Computed values

crystal & space group & system & theory & remark & result \\
\hline
amorphous Al$_2$O$_3$ film on a monolayer of WSe$_2$ & - & Al atom (bonded to 5 O at 1.83 to 1.99 Å; 1.8 Å from the defect's centre; 2.2 Å into the amorphous Al2O3 from the interface) at an O dangling bond (backed by one Al) (charge -1; 1.4 Å into the amorphous Al2O3 from the interface) in a stack & HSE06 ΔSCF on HSE06+D3(BJ) geometries & atoms' shifts narrowly missed their lab check; one small model of the interface; includes a wider rearrangement of the stack; a bond of the stack has broken; the frozen core made Al's shifts 12% off in test molecules & XPS binding-energy shift of Al 2p from the same atom's defect-free value 0.14 eV \\
a-ZrO$_2$ on a-Al$_2$O$_3$ & - & Al atom (bonded to 5 O at 1.76 to 2.22 Å; 2.4 Å from the defect's centre; 4.2 Å into the amorphous Al2O3 from the interface) at an O vacancy (charge +2; 3.0 Å into the amorphous Al2O3 from the interface) in a stack & r²SCAN ΔSCF on HSE06 geometries & atoms' shifts narrowly missed their lab check; one small model of the interface; includes a wider rearrangement of the stack; the frozen core made Al's shifts 12% off in test molecules & XPS binding-energy shift of Al 2p from the same atom's defect-free value 0.89 eV \\
HfZrO$_4$ & Pc & Al$_\text{Hf}$-Y$_\text{Zr}$ associate, polar orthorhombic phase, Hf and Zr in alternate (001) planes, charge -2, atom: Al with 6 O at 1.86 to 2.11 Å, part of the defect & r²SCAN ΔSCF & such values missed their lab check, which had only other elements & Al 2p XPS chemical shift vs. Al on the Hf site (q = -1) -0.19 eV; initial-state Al 2p binding-energy shift with respect to the Al_Hf defect with charge -1 -0.20 eV; core-hole screening contribution to the Al 2p binding-energy shift with respect to substitutional Al_Hf with charge -1 0.01 eV \\
Al$_2$O$_3$ layer on the (0001) surface of Al$_{0.25}$Ga$_{0.75}$N & - & Al atom (bonded to 1 H at 1.78 Å, 3 O at 1.83 to 2.17 Å and 1 N at 1.91 Å; 1.9 Å from the defect's centre; 1.1 Å into the amorphous Al2O3 from the interface at the N face (000-1) of Al0.25Ga0.75N) at an O vacancy (charge 0; 1.7 Å into the amorphous Al2O3 from the interface at the N face (000-1) of Al0.25Ga0.75N) in a stack & r²SCAN ΔSCF on HSE06 geometries & atoms' shifts narrowly missed their lab check; one small model of the interface; the glass has partly ordered; atoms move off their sites; a bond of the stack has broken; the frozen core made Al's shifts 12% off in test molecules & XPS binding-energy shift of Al 2p from the same atom's defect-free value 0.35 eV \\
MgO & - & Al$_\text{Mg}$-Ga$_\text{Mg}$ associate, charge 0, atom: Al with 6 O at 1.93 to 2.00 Å, part of the defect & PBEsol ΔSCF on r²SCAN geometries & such values missed their lab check, which had only other elements & Al 2p XPS chemical shift vs. Al on the Mg site (q = +1) -0.46 eV \\
Mo(110)/amorphous Al$_2$O$_3$/Mo(110) with an excess of 6.2 O atoms nm⁻² & - & Al atom (bonded to 5 O at 1.81 to 1.94 Å; bonded to the added O; 2.6 Å into the amorphous Al2O3 from the electrode's outer plane) at interstitial O (1.1 Å outside the electrode's outer plane) in a stack & r²SCAN ΔSCF & atoms' shifts narrowly missed their lab check; one small model of the interface; the stack has a lower, rebuilt form; the frozen core made Al's shifts 12% off in test molecules & XPS binding-energy shift of Al 2p from the same atom's defect-free value -0.03 eV \\
wurtzite GaN & P63mc & Al on Ga's site next to Be on Ga's site, charge -1, atom: Al with 4 N at 1.88 to 1.93 Å, part of the defect & r²SCAN ΔSCF & such values missed their lab check, which had only other elements & Al 2p XPS chemical shift vs. Al on the Ga site (q = 0) -0.46 eV; initial-state Al 2p binding-energy shift with respect to the Al_Ga defect with charge 0 -0.45 eV; core-hole screening contribution to the Al 2p binding-energy shift with respect to substitutional Al_Ga with charge 0 -0.01 eV \\
rhombohedral LaAlO$_3$ & - & Ca$_\text{La}$-H$_\text{i}$ associate, charge 0, atom: Al with 6 O at 1.82 to 2.05 Å, 2.0 Å from the defect & PBEsol ΔSCF on r²SCAN geometries & such values missed their lab check, which had only other elements & Al 2p core-level binding energy shift from the defect-free crystal 0.20 eV \\
4H-SiC & P63mc & Al on Si's site next to O on C's site, 4H polytype, charge -1, on the Si site with 4 C at 1.88 to 1.89 Å and the C site with 4 Si at 1.88 to 1.90 Å, atom: Al with 1 O at 1.91 Å and 3 C at 1.97 to 2.02 Å, part of the defect & r²SCAN ΔSCF & such values missed their lab check, which had only other elements & Al 2p XPS chemical shift vs. Al on the Si site (q = -1) 0.72 eV; initial-state Al 2p binding-energy shift with respect to the Al_Si defect with charge -1 0.80 eV; core-hole screening contribution to the Al 2p binding-energy shift with respect to substitutional Al_Si with charge -1 -0.08 eV \\
a-Al$_2$O$_3$ on a-In$_3$GaZn$_2$O$_8$ & - & Al atom (bonded to 4 O at 1.73 to 1.85 Å; 2.5 Å from the defect's centre; 5.1 Å into the amorphous Al2O3 from the interface) at an O vacancy with added F (charge +1; 5.1 Å into the amorphous Al2O3 from the interface) in a stack & HSE06 ΔSCF & atoms' shifts narrowly missed their lab check; one small model of the interface; the frozen core made Al's shifts 12% off in test molecules & Al 2p CLS vs. mean BE inside defect-free a-Al$_2$O$_3$ 0.49 eV \\
a-Al$_2$O$_3$ on a-SiO$_2$ & - & Al atom (bonded to 4 O at 1.71 to 1.86 Å; 2.8 Å from the defect's centre; 0.7 Å into the amorphous Al2O3 from the interface) at an O vacancy (charge +2; 0.5 Å into the amorphous Al2O3 from the interface) in a stack & PBEsol ΔSCF on HSE06 geometries & atoms' shifts narrowly missed their lab check; one small model of the interface; includes a wider rearrangement of the stack; the frozen core made Al's shifts 12% off in test molecules & Al 2p CLS vs. mean BE inside defect-free a-Al$_2$O$_3$ 1.26 eV; initial-state term of the Al 2p XPS chemical shift, measured from the mean peak position within the amorphous Al$_2$O$_3$ layer of the model without the defect 1.10 eV; Al 2p binding energy shift arising from final-state effects, relative to the average line inside the amorphous Al$_2$O$_3$ in the absence of the defect 0.16 eV \\
amorphous Al2O3 on β-Ga2O3(-201) & - & Al atom (bonded to 4 O at 1.85 to 1.93 Å; 1.7 Å from the defect's centre; 4.1 Å into the amorphous Al2O3 from the interface) at an O vacancy (charge 0; 4.4 Å into the amorphous Al2O3 from the interface) in a stack & HSE06 ΔSCF & atoms' shifts narrowly missed their lab check; one small model of the interface; the glass has partly ordered; the frozen core made Al's shifts 12% off in test molecules & Al 2p CLS vs. mean BE inside defect-free a-Al$_2$O$_3$ -0.98 eV \\